A surface Hf atom (bonded to 6 O, and to O of the adsorbate; 1.9 Å below the adsorbate-free surface's top heavy atom; one of 2 alike) beside the adsorbed product of the step Fe(CO)5 → Fe(CO)4* + CO on hydroxylated monoclinic HfO2(-111), with 2.3 terminal OH and 2.3 bridging OH per nm² (coverage 0.76 per nm²) was studied in r²SCAN on r²SCAN+rVV10 geometries (remark: the product may have lower forms; less sure, as electrons probably drifted into a level that the hole pulls down), where its net Bader charge of the core-ionized hafnium atom, core-hole charge included equals 2.79 e.